Simulation summary

1. (101) surface of α-cristobalite SiO₂ with 4.9 Q³ silanols/nm², band of the O-H stretch of OH bonded to Si (3 modes per cell) at the reacting site before the step O-H* + SiPh(OMe)3 → O-SiPh(OMe)2* + MeOH, supercell cross-section 1.6 nm²: r²SCAN+rVV10 (remark: such values missed their lab check in r2SCAN+rVV10) intensity-weighted mean harmonic frequency 3772 cm-1, anharmonic frequency (Morse estimate) 3582 cm-1, vibrational wavenumber in the harmonic approximation with hydrogen exchanged for deuterium 2747 cm-1
2. H-covered Si(001)-2×1, band of the Si-H stretch of SiH bonded to three Si (2 modes per cell) at the reacting site before the step BH3(g) + H* → BH2* + H2(g) (at a surface Si atom), 2.4 nm² cell: r²SCAN+rVV10 intensity-weighted mean harmonic frequency 2154 cm-1, anharmonic frequency (Morse estimate) 2073 cm-1, vibrational wavenumber in the harmonic approximation with hydrogen exchanged for deuterium 1549 cm-1